Calculated properties

According to r²SCAN+rVV10, tetragonal Cs2SrBr4 (cesium strontium bromide) (space group I4/mmm) has a net magnetic moment μ of 0.00 μB/atom.
At the r²SCAN+rVV10 level, ZrBeSi (space group P63/mmc) shows a net magnetic moment μ of 0.00 μB/atom.
At the r²SCAN+U level, rhombohedral ZnNi3O6 (zinc nickel oxide) (space group R3) shows a net magnetic moment μ of 0.20 μB/atom.
According to r2SCAN, orthorhombic Sc4B3C (space group Cmcm) (remark: the magnetic order is undecided) has a net magnetic moment μ of 0.06 μB/atom.
According to r²SCAN+rVV10, tetragonal Cd2(BF4)As (space group I-42d) has a net magnetic moment μ of 0.00 μB/atom.
According to r2SCAN, Ra2CuCd (space group Pmmm) has a net magnetic moment μ of 0.00 μB/atom.
According to r²SCAN+rVV10, rhombohedral BaAg4Te3 (barium silver telluride) (space group R-3m) has a net magnetic moment μ of 0.00 μB/atom.
At the r2SCAN level, orthorhombic KC8 (potassium graphite) (space group Fmmm) shows a net magnetic moment μ of 0.00 μB/atom.
According to r2SCAN, orthorhombic VReSi4 (vanadium rhenium silicide) (space group Cmmm) has a net magnetic moment μ of 0.00 μB/atom.
At the r²SCAN+rVV10 level, defect chalcopyrite HgIn2Te4 (space group I-4) shows a net magnetic moment μ of 0.00 μB/atom.
At the r2SCAN level, cubic PdPtAl2 intermetallic (space group Fm-3m) shows a net magnetic moment μ of 0.00 μB/atom.
At the PBEsol level, hexagonal BaNi2Zn3In6 intermetallic (space group P6/mmm) shows a net magnetic moment μ of 0.00 μB/atom.
At the r2SCAN level, rhombohedral Na3Cu3O2Te (space group R-3m) shows a net magnetic moment μ of 0.00 μB/atom.
At the r2SCAN level, orthorhombic RbTaO2(OH)2 (space group Pmn2_1) shows a net magnetic moment μ of 0.00 μB/atom.
At the HSE06 level, orthorhombic SrLaInTe3 (strontium lanthanum indium telluride) (space group Imm2) shows a net magnetic moment μ of 0.00 μB/atom.
At the r2SCAN level, rhombohedral Li2Pd2Sn intermetallic (space group R3m) shows a net magnetic moment μ of 0.00 μB/atom.
At the PBE level, HfVAl5Si (space group Pmm2) shows a net magnetic moment μ of 0.00 μB/atom.
At the r²SCAN+U level, monoclinic LiCo2O4 (lithium cobalt oxide) (space group P2/m) shows a net magnetic moment μ of 0.00 μB/atom.
At the r2SCAN level, HfMo2 (space group P63/mmc) shows a net magnetic moment μ of 0.00 μB/atom.
According to r2SCAN, Mg4ZnTe5 (space group R3m) has a net magnetic moment μ of 0.00 μB/atom.
According to r²SCAN+rVV10, hexagonal Pt2SbTe (space group P-6m2) has a net magnetic moment μ of 0.00 μB/atom.
At the optB86b-vdW level, LiCaSb (space group Pnma) shows a net magnetic moment μ of 0.00 μB/atom.
According to r²SCAN+rVV10, orthorhombic CsLiTiSe3 (cesium lithium titanium selenide) (space group Cmc2_1) has a net magnetic moment μ of 0.00 μB/atom.
At the r²SCAN+rVV10 level, Si(OH)F3 (space group C2221) shows a net magnetic moment μ of 0.00 μB/atom.
At the r²SCAN+rVV10 level, CaCuZnP2 (space group P3m1) shows a net magnetic moment μ of 0.00 μB/atom.
At the r2SCAN level, tetragonal ZrNiSiAs (space group P4/nmm) (remark: the magnetic order is undecided) shows a net magnetic moment μ of 0.00 μB/atom.
At the r²SCAN+rVV10 level, AcTcN3 (space group Pm-3m) shows a net magnetic moment μ of 0.00 μB/atom.
At the r2SCAN level, hexagonal Pa14Ni8Cu42Al intermetallic (space group P-6) shows a net magnetic moment μ of 0.00 μB/atom.
At the r2SCAN level, monoclinic LiSc2O3 (lithium scandium oxide) (space group C2/m) shows a net magnetic moment μ of 0.00 μB/atom.
At the r2SCAN level, Mg2AlB6 (space group P6/mmm) shows a net magnetic moment μ of 0.00 μB/atom.
According to r²SCAN+rVV10, tetragonal ordered NaIn0.5Al0.5Te2 (space group I-42m) has a net magnetic moment μ of 0.00 μB/atom.
At the r2SCAN level, cubic PtHg4 intermetallic (space group Im-3m) shows a net magnetic moment μ of 0.00 μB/atom.